{"formula": "ZrMo₂N₃", "sg": "Cmc2₁, No. 36", "case": "(010) facet, 15.0 Å slab", "xc": "r2SCAN meta-GGA", "E_vac − EF [eV]": 3.94}
{"formula": "GeIn2Te4", "case": "sheet", "xc": "WC", "E_vac − EF [eV]": 5.15}
{"formula": "211 MAX phase V₂AlC", "case": "(10-10) facet, 12.6 Å slab", "xc": "DFT-LDA", "E_vac − EF [eV]": 4.02}
{"formula": "TaMoN", "sg": "P4/nmm", "case": "(100) surface, 7.7 Å film", "xc": "GGA-PBEsol", "E_vac − EF [eV]": 4.06}
{"formula": "TiNbO₄", "sg": "I-4m2, No. 119", "case": "(100) facet, 5.9 Å slab", "xc": "GGA-PBE", "E_vac − EF [eV]": 3.71}
{"formula": "HfTaSi", "sg": "Ima2, No. 46", "case": "(010) facet, 12.6 Å slab", "xc": "rev-vdW-DF2", "E_vac − EF [eV]": 3.76}
{"formula": "Ta₂PdS₆", "sg": "C2/m, No. 12", "case": "2D sheet, 1-layer-thick film", "xc": "PBE+D3(BJ)", "E_vac − EF [eV]": 5.46}
{"formula": "D011 NiAl₃", "case": "(010) facet, 11.0 Å slab", "xc": "GGA-PBEsol", "E_vac − EF [eV]": 3.87}